First-principles data

* Ca3S2Te [P-3m1], -0.75% equibiaxial strain in (0001): r2SCAN meta-GGA lowest zone-center optical phonon frequency (negative if imaginary) 96.79 cm-1, average lattice thermal conductivity at room temperature 6.596 W/m·K, basal-plane (⊥ c) lattice thermal conductivity at room temperature 7.073 W/m·K, κ_L along the c axis at room temperature 5.642 W/m·K, direction-averaged lattice contribution to the thermal conductivity at room temperature with every element isotopically pure 6.824 W/m·K
* Ca2Pd3Si [R-3m], +1% equibiaxial strain in (11-20): r2SCAN meta-GGA lowest zone-center optical phonon frequency (negative if imaginary) 81.35 cm-1
* CuAlSnSe4 [I-4], +1% equibiaxial strain in (001): HSE06 hybrid DFT lowest zone-center optical phonon frequency (negative if imaginary) 64.30 cm-1
* Mn2B [I4/mcm]: MACE-MPA-0 (machine-learned potential) lowest zone-center optical phonon frequency (negative if imaginary) 140.5 cm-1
* Pt4Cu [I4/mmm]: DFT (PBEsol) lowest zone-center optical phonon frequency (negative if imaginary) 62.10 cm-1
* Pt2Pd3 [I4/mmm], +1% equibiaxial strain in (110): r2SCAN meta-GGA lowest zone-center optical phonon frequency (negative if imaginary) 58.09 cm-1
* Al3TaO7 [C2221]: HSE06 hybrid DFT lowest zone-center optical phonon frequency (negative if imaginary) -267.0 cm-1
* Al2HfZn3 [P4/mmm]: DFT (PBEsol) lowest zone-center optical phonon frequency (negative if imaginary) 96.75 cm-1
* SrAg2S2 [I41/amd], [110] axis strained uniaxially by -1%: PET-OMat-S (machine-learned potential) lowest zone-center optical phonon frequency (negative if imaginary) 23.27 cm-1
* α′-CoFe, -1% equibiaxial strain in (111): EAM (force field) lowest zone-center optical phonon frequency (negative if imaginary) 282.8 cm-1
* ordered Hg0.25Zn0.75Se0.25Te0.75 [R3m], pressurized to 2 GPa: Stillinger-Weber (force field) lowest zone-center optical phonon frequency (negative if imaginary) 35.62 cm-1
* xenon [P63/mmc], pressurized to 3 GPa: HSE06+D3 lowest zone-center optical phonon frequency (negative if imaginary) 34.45 cm-1
* BaIn2SnO6 [R3]: DFT (PBEsol) lowest zone-center optical phonon frequency (negative if imaginary) 91.59 cm-1
* NbPd [P4/mmm]: DFT-LDA lowest zone-center optical phonon frequency (negative if imaginary) 148.4 cm-1
* SO2 [Aea2], at 2 GPa: rev-vdW-DF2 lowest zone-center optical phonon frequency (negative if imaginary) 80.11 cm-1
* Hf2Sn [I4/mmm]: PET-OMAD-S (machine-learned potential) lowest zone-center optical phonon frequency (negative if imaginary) 145.3 cm-1
* Hg7S5Te2 [R3m]: DFT (PBEsol) lowest zone-center optical phonon frequency (negative if imaginary) 11.70 cm-1
* Hf2Ti2O [P-3m1]: HISS lowest zone-center optical phonon frequency (negative if imaginary) 82.57 cm-1
* SrCu2 [Fd-3m]: DFT-LDA lowest zone-center optical phonon frequency (negative if imaginary) -79.63 cm-1
* BaIr2Cd [R-3m]: HSE06 hybrid DFT lowest zone-center optical phonon frequency (negative if imaginary) 37.33 cm-1
* L12 Ni3Sn, +3% equibiaxial strain in (001): PET-MAD-S 1.6 (machine-learned potential) lowest zone-center optical phonon frequency (negative if imaginary) 130.9 cm-1
* Pd2CuSn4 [R-3m], +1.6% biaxial strain in the (10-10) plane: MACE-MPA-0 (machine-learned potential) lowest zone-center optical phonon frequency (negative if imaginary) 46.01 cm-1
* Ba2SrNSb [P4/mmm]: PET-MAD-S 1.6+D3(BJ) (machine-learned potential) lowest zone-center optical phonon frequency (negative if imaginary) 33.38 cm-1
* WRuPtNi [I-4m2]: PET-OMat-S (machine-learned potential) lowest zone-center optical phonon frequency (negative if imaginary) 125.4 cm-1
* RhPb2 [I4/mcm]: PET-OMAD-S (machine-learned potential) lowest zone-center optical phonon frequency (negative if imaginary) 62.68 cm-1
* H3SBr [R3m], [1-100] axis strained uniaxially by -1.5%: r2SCAN+D3(BJ) (remark: doubtful: it relaxed to a cell whose proportions differ from the given one's by over 8%) lowest zone-center optical phonon frequency (negative if imaginary) 116.3 cm-1
* dinickel boride [I4/mcm], +1% equibiaxial strain in (001): HSE06 hybrid DFT lowest zone-center optical phonon frequency (negative if imaginary) 133.8 cm-1
* normal spinel magnesium aluminate: DFT (PBEsol) lowest zone-center optical phonon frequency (negative if imaginary) 254.3 cm-1, average lattice thermal conductivity at room temperature 34.15 W/m·K, direction-averaged lattice contribution to the thermal conductivity at room temperature with every element isotopically pure 34.56 W/m·K [experiment: thermal conductivity 0.15 W/(cm K) (spinel, single crystal, 298 K)]
* HfZr2NbN4 [Pmm2]: DFT (PBEsol) lowest zone-center optical phonon frequency (negative if imaginary) 143.8 cm-1, λ_e-ph 0.442, average distance an electron travels between collisions at room temperature 5.981 nm
* ordered Sc0.4Al0.6N [Imm2]: r2SCAN meta-GGA lowest zone-center optical phonon frequency (negative if imaginary) 159.1 cm-1, mean electronic dielectric constant ε_∞ 5.254, direction-averaged n(0) 2.292
* ScIn2AlN4 [R3m]: MACE-MPA-0 (machine-learned potential) lowest zone-center optical phonon frequency (negative if imaginary) 90.31 cm-1
* Hf3ZrCN3 [Pmm2]: PET-OMAD-S (machine-learned potential) lowest zone-center optical phonon frequency (negative if imaginary) 109.5 cm-1